| Compound | Space group | System | Functional | Remark | Result |
|---|---|---|---|---|---|
| In3AlAs4 | #215 | substitutional Si on the Al site (Si_{Al}), ordered phase of the alloy | HSE06 + a hydrogenic model with r2SCAN's band mass | spin-orbit coupling matters here, and is left out; this method missed its lab check | transition level above valence band (+1/0) 1.04 eV; transition level below conduction band (+1/0) 0.00 eV |
| perovskite (SrTiO3)_4 cell with 1 O missing and Er occupying 2 of the Ti positions | - | unstressed, most stable arrangement identified, Pm space group, pseudo-cubic notation with a ≤ b ≤ c | DFT-LDA | not checked against measurements | lattice constant a 3.982 Å; lattice constant b 3.998 Å; lattice constant c 4.148 Å; volume per formula unit 66.03 Å³; mean bond angle at the anions that join octahedra 154.2 degrees; largest deviation of a cell angle from 90° 0.2 degrees |
| bixbyite In2O3 | Ia-3 | interstitial N, charge +2, C1 symmetry, local vibrational mode: the 3rd highest of 3, mostly of atoms other than the defect's N | r2SCAN meta-GGA | - | share of the mode's kinetic energy (on an O 1.36 Å from the defect's N) 0.47; share of the mode's kinetic energy (on an O 1.34 Å from the defect's N) 0.43; share of the mode's kinetic energy (on the defect's N) 0.09 |
| SiO2 (amorphous, surface OH: 4.1 nm⁻²) | - | band of the scissor of CH2 bonded to C and N (mixed with the antisymmetric deformation of CH3 bonded to C; 2 modes per cell) at the reacting site after the step O-H* + O-Hf(NEtMe)3* → (O)2Hf(NEtMe)2* + HNEtMe (earlier: Hf(NEtMe)4 binds at O-H and loses NEtMe as HNEtMe), 1.5 nm² surface cell | DFT (PBEsol) | not checked against measurements; one small patch, and a learned potential made the glass; the product may have lower forms; rough, from few k-points | infrared intensity (per cell, summed over both in-plane directions) 1.3 km/mol |
| Si(100)-(2×1), with one OH and one H on each dimer, and every OH on the same side of the row | - | surface O atom (bonded to H and Si, and to Ga of the adsorbate; donating an H bond to O; level with the adsorbate-free surface's top heavy atom) beside intact adsorbed GaEt3, coverage 0.85 per nm² | r2SCAN ΔSCF on r2SCAN+rVV10 geometries | its lab check passed, but had no case like this | core-level O 1s binding energy (from the vacuum level of the adsorbate-free surface, calibrated to one measured line) 536.93 eV |
| reaction Al(CH3CH(CH3)O)(N(CH3)2)* → Al(CH3CH(CH3)O)* + N(CH3)2* on Al-terminated γ-TiAl(110) | - | - | optB88-vdW//rev-vdW-DF2 | this method puts whole depositions too far uphill | reaction energy (each species adsorbed separately) 0.60 eV |
| the reaction MoCp(CO)(NO)* → MoCp(NO)* + CO* on Mo(110) | - | - | harmonic transition-state theory on optB88-vdW//rev-vdW-DF2 | the same calculation in rev-vdW-DF2 missed its lab check on barriers | log10 of the forward rate constant in s⁻¹ (200 °C) 4.1; log10 of the forward rate constant in s⁻¹ (300 °C) 5.8; log10 of the forward rate constant in s⁻¹ (400 °C) 6.9; log10 of the backward rate constant in s⁻¹ (300 °C, per site at unit coverages) 11.9 |
| bilayer α-In2Se3 (tetrahedral sides facing each other) sliding from AcBbA BcCaB to AcBbA CaAbC stacking | - | under 8 GPa of vertical compressive stress, atomic planes lettered upward, capitals mark anions | DFT-LDA | not checked against measurements; a layer's own planes slip at some shifts, so it may keep its form only by symmetry; the stacking is a saddle in r2SCAN+rVV10 once the layers' own planes may shear | lattice constant (fixed at the lone layer's) 3.982 Å; change in the electrostatic potential step (vacuum above minus below) 43.7 mV; switchable 2D polarization (half the magnitude of the change in the vertical dipole per area) 0.193 pC/m |